Calculated properties

[hybrid DFT (HSE06)] nitrogen vacancy near the SiO2/GaN(1-100) interface, 0.5 Å into the GaN from interface 1, at a site bonded to 3 Ga + 1 Si (remark: one site in one model; a metastable level; includes a wider rearrangement of the stack; this method missed its lab check; includes rebonding): vertical transition level relative to the valence band maximum of GaN, q = +2 → +1 = 2.49 eV, E_relax after vertical transition (+2 → +1) = 1.16 eV, vertical transition level relative to the valence band maximum of GaN, q = +1 → +2 = 0.21 eV, E_relax after vertical transition (+1 → +2) = 1.13 eV, configuration-coordinate difference ΔQ between the +2 and +1 charge states = 5.2 amu^½ Å
[hybrid DFT (HSE06)] Al vacancy near the interface of Al0.25Ga0.75N strained in-plane to the GaN(0001) lattice, 4.2 Å into the Al0.25Ga0.75N from interface 1, the Ga face, (0001), of GaN against Al0.25Ga0.75N, at a site bonded to 4 N (remark: one site in one model; the defect moves or rebonds away from this site; this method missed its lab check): vertical transition level relative to the valence band maximum of GaN, q = +4 → +3 = 0.79 eV, E_relax after vertical transition (+4 → +3) = 0.70 eV, configuration-coordinate difference ΔQ between the +4 and +3 charge states = 2.1 amu^½ Å